Computed values

At the r²SCAN-D4/SMD//B3LYP-D4 level, the breaking of the Si-N bond by HF2⁻(aq) in SiN_x modeled as the cluster Si(NH2)2(OH)-NHSiH3 (no additional explicit waters, 1 M etchant, associative alternative to the lowest path found) (remark: this method missed its lab check; with so few waters the barrier may be far off; ωB97M-V's Si-N barriers are far below those from measured etch rates) shows a Gibbs free energy of activation ΔG‡ at 25 °C for the greatest climb from the reactants or any previously reached minimum of 91.5 kJ/mol.

According to PBE0-D3(BJ)/SMD//B3LYP-D4, NH3-promoted hydrolytic cleavage of the Si–O bond of Si(NH2)2(OH)-OSiH3 (a cluster representing silicon oxynitride) in water (plus 3 explicit H2O, etchant conc. 1 M, proceeding associatively on a path other than the lowest found) (remark: this method missed its lab check) has a Gibbs free energy of activation ΔG‡ at 25 °C for the greatest climb from the reactants or any previously reached minimum of 78.1 kJ/mol.

At the ωB97M-V/C-PCM//B3LYP-D4 level, the aqueous cleavage of the Si-O bond of SiF3-OSi(OH)3 (a cluster model of SiO2) by acid hydrolysis with H3O⁺ (4 further explicit waters, etchant at 1 mol/L, associative path) (remark: this method missed its lab check; probably too high, as the hydronium must stay beside the bond) shows a Gibbs free energy of activation ΔG‡ at 25 °C for the greatest climb from the reactants or any previously reached minimum of 67.9 kJ/mol and a per-bond log10 TST rate (rate in s⁻¹) for 1 M etchant at T = 25 °C of 0.9.

At the r²SCAN-D4/SMD//B3LYP-D4 level, the aqueous cleavage of the Si-O bond of Si(GeH3)3-OH (a cluster model of SiGe) by acid hydrolysis with H3O⁺ (3 further explicit waters, etchant at 1 mol/L, associative path) (remark: this method missed its lab check; probably too high, as the hydronium must stay beside the bond) shows a Gibbs free energy of activation ΔG‡ at 25 °C for the greatest climb from the reactants or any previously reached minimum of 71.3 kJ/mol and a per-bond log10 TST rate (rate in s⁻¹) for 1 M etchant at T = 25 °C of 0.3.